| Compound | Symmetry | System | Method | Remark | Result |
|---|---|---|---|---|---|
| orthorhombic Hf2ZrTiO8 | Cmm2 | neutral Li_i, 24 atoms/cell | DFT (PBE) | - | net spin moment of the cell 1 μB; largest spin moment on one atom 0.416 μB |
| tetragonal ordered Hf0.5Zr0.5O2 | P-4m2 | neutral V_Zr, 48 atoms/cell | r2SCAN meta-GGA | - | net spin moment of the cell 4.001 μB; largest spin moment on one atom 0.665 μB |
| GaP | P3m1 | Ru substituting for Ga, 1 in 18 | DFT (PBE) | doubtful | net spin moment of the cell 0.250 μB; largest spin moment on one atom 0.084 μB |
| monoclinic YLuSi2O7 | C2 | N_O (site 3 of 4), 7.14% N doping | DFT (PBE) | - | net spin moment of the cell 1 μB; largest spin moment on one atom 0.486 μB |
| C | - | N substituting for C in a sheet, under +1.5% of biaxial strain in its plane, 12.5% N | RPBE | doubtful | net spin moment of the cell 0.151 μB; largest spin moment on one atom 0.050 μB |
| trigonal Ga6P5As | P3m1 | Ge_P (site 5 of 5), 5% Ge doping | DFT (PBEsol) | doubtful: the moment doesn't fit the electron count, so bands are partly filled on this k-mesh | net spin moment of the cell 0.549 μB; largest spin moment on one atom 0.054 μB |
| γ-silicon nitride | Fd-3m | neutral V_N, 28 atoms/cell | DFT (PBE) | doubtful | net spin moment of the cell 0.332 μB; largest spin moment on one atom 0.063 μB |
| tetragonal magnesium dichloride | P42/mnm | S_Cl, 1-in-16 doping, with -1% equibiaxial strain parallel to (001) | r2SCAN meta-GGA | - | net spin moment of the cell 1 μB; largest spin moment on one atom 0.543 μB |
| cubic Na3SbO3 | I-43m | N_O, 1 out of 12 | DFT (PBEsol) | - | net spin moment of the cell 1 μB |
| Cd5S3Se2 | R3m | Sb substituting for Se (site 1 of 2), 12.5% Sb | DFT-LDA | doubtful: the moment doesn't fit the electron count, so bands are partly filled on this k-mesh | net spin moment of the cell 0.595 μB; largest spin moment on one atom 0.130 μB |
| In6N2As3Sb | P3m1 | neutral As vacancy (site 3 of 3), 36-atom cell | SCAN | doubtful | net spin moment of the cell 0.270 μB; largest spin moment on one atom 0.035 μB |
| rock-salt rubidium bromide | Fm-3m | neutral V_Br, 32 atoms/cell | HSE06 hybrid DFT | doubtful | net spin moment of the cell 1 μB |
| CdZn3O4 | P3m1 | neutral Cd vacancy, 32-atom cell | DFT (PBE) | doubtful: the moment doesn't fit the electron count, so bands are partly filled on this k-mesh | net spin moment of the cell 1.81 μB; largest spin moment on one atom 0.367 μB |
| trigonal In5GaN6 | P31m | Hg_In (site 2 of 2), 1 out of 15 | DFT (PBEsol) | doubtful: the moment doesn't fit the electron count, so bands are partly filled on this k-mesh | net spin moment of the cell 0.511 μB; largest spin moment on one atom 0.053 μB |
| tetragonal HfZrGe2O8 | I-4 | Ga_Ge (site 2 of 2), 25% Ga doping | DFT (PBEsol) | - | net spin moment of the cell 1 μB; largest spin moment on one atom 0.098 μB |
| cubic NiCu2 | Fm-3m | Co_Ni, 1 out of 8 | DFT-LDA | doubtful | net spin moment of the cell 0.450 μB; largest spin moment on one atom 0.917 μB |
| rhombohedral Li2FeCoO4 | R-3m | Cd_Li, 1 out of 8 | r2SCAN meta-GGA | - | net spin moment of the cell 15 μB; largest spin moment on one atom 3.748 μB |
| SbNiO3 | R3 | N substituting for O (site 2 of 2), 1 in 24 | DFT (PBE) | - | net spin moment of the cell 1 μB; largest spin moment on one atom 1.447 μB |
| zinc-blende gallium(III) arsenide | - | neutral Ga_As, 54 atoms/cell | DFT (PBE) | doubtful: the moment doesn't fit the electron count, so bands are partly filled on this k-mesh | net spin moment of the cell 0.750 μB; largest spin moment on one atom 0.066 μB |
| trigonal Mg3La3TlGa2 | P3 | neutral La_Mg, 27 atoms/cell | DFT-LDA | doubtful | net spin moment of the cell 0.000 μB; largest spin moment on one atom 0.000 μB |
| Hf2TiVO8 | Pm | F substituting for O (site 3 of 8), 1 in 16 | r2SCAN meta-GGA | - | net spin moment of the cell 3 μB; largest spin moment on one atom 1.195 μB |
| trigonal HfZrSnSe6 | P3m1 | As_Se (site 6 of 6), 1 out of 24 | PBE+D3(BJ) | doubtful | net spin moment of the cell 0.321 μB; largest spin moment on one atom 0.029 μB |
| NaLiTaNbO6 | R3 | neutral Li vacancy, 40-atom cell | DFT (PBEsol) | - | net spin moment of the cell 1 μB; largest spin moment on one atom 0.076 μB |
| tetragonal LiCaSb | P4/nmm | neutral Ca_i, (001) biaxial strain ε = +1% (indexed on the ordered crystal's axes), 24 atoms per cell | DFT (PBE) | - | net spin moment of the cell 0.000 μB; largest spin moment on one atom 0.000 μB |